DFT results

trigonal Al2Si2Sr in P-3m1, #164, (0001) facet, top layer Al, then Si by r2SCAN => surface energy per unit area 0.89 J/m2
KSi2P3 in C2/c, (11-1) surface, ending in Si over 2 P and 2 P by r2SCAN => surface energy per unit area 0.63 J/m2
Sr10Bi4O3 in I4/mmm, (103) surface, ending in half a plane of Sr over SrO by r²SCAN+rVV10 => surface energy per unit area 0.50 J/m2
tetragonal Li2Sr3 in P4_2/mnm, #136, (101) facet, top layer Li, then Sr by r2SCAN => surface energy per unit area 0.40 J/m2
orthorhombic AuBa in Pnma, #62, (100) facet, top layer Au, then Ba by r2SCAN => surface energy per unit area 0.58 J/m2
RhZn13 in C2/m, (100) surface, ending in Zn over 2 Zn by r2SCAN => surface energy per unit area 1.11 J/m2
trigonal BiO6Ru2 in P-31m, #162, (10-12) facet, top layer O, then Ru by r2SCAN => surface energy per unit area 0.89 J/m2
CdS in P63mc, (21-30) surface, ending in half a plane of CdS over CdS by r²SCAN+rVV10 => surface energy per unit area 0.63 J/m2
bcc Mo, (100) facet, top layer Mo, then Mo by r2SCAN => surface energy per unit area 3.49 J/m2; vs measured: Mo (Im-3m): mean surface energy = 1.96 J/m² (solid at melting point)
B33 HfPt in Cmcm, #63, (021) facet, top layer Pt, then Hf by r2SCAN => surface energy per unit area 2.14 J/m2
monoclinic Ca2LaO6Ru in Pc, #7, (010) facet, top layer O, then O and CaO by r2SCAN => surface energy per unit area 1.15 J/m2
CaRh2Si2 in I4/mmm, (001) surface, ending in half a plane of Ca over Si by r2SCAN => surface energy per unit area 1.34 J/m2
Pt5ZnP in P4/mmm, (001) surface, ending in half a plane of P over 2 Pt by r2SCAN => surface energy per unit area 1.43 J/m2
BiGa2S4 in P4/nnc, (101) surface, ending in half a plane of S over half a plane of Ga, half a plane of S, S, Ga, S and Bi by r2SCAN => surface energy per unit area 0.38 J/m2
Sb2TeSe5 in Cmcm, (100) surface, ending in Sb2TeSe5 over Sb2TeSe5 by r²SCAN+rVV10 => surface energy per unit area 0.21 J/m2
tetragonal FePTa4 in P4/mcc, #124, (001) facet, top layer half a layer of FeP, then 4 Ta by r2SCAN => surface energy per unit area 2.48 J/m2